[r2SCAN meta-GGA] MnPd4Sb (C2/m, No. 12): worst-axis resistivity scaling figure of merit ρ0 × λ = 17.7 ×10⁻¹⁶ Ω m²
[r2SCAN meta-GGA] Ba3Y2ReO9 (P-3m1, No. 164): worst-axis resistivity scaling figure of merit ρ0 × λ = 550 ×10⁻¹⁶ Ω m², spin polarization of the current = 100 %